Calculated properties

formula  space group  method  result
dichromium carbide  Pnma  r2SCAN  electric field gradient Vzz at C -0.27 ×10²¹ V/m²; quadrupole asymmetry parameter for carbon 0.89
Al1 Cs1 Se3 Yb1  Cmcm  r2SCAN+rVV10  shortest Al–Se bond length 2.35 Å; shortest Yb–Se bond length 2.88 Å; shortest Cs–Se bond length 3.63 Å
V2WMo5  I4/mmm  r2SCAN  perceptual lightness L* 81; CIE 1976 a* coordinate 1; CIELAB yellow-blue coordinate b* 1; colour coordinate C* (CIELAB) 1
Pd1 Sc1 Si2  Cmcm  r2SCAN  interband part of Im ε(ω) at a photon energy of 3 eV 15; interband part of Im ε(ω) at a photon energy of 5 eV 8.0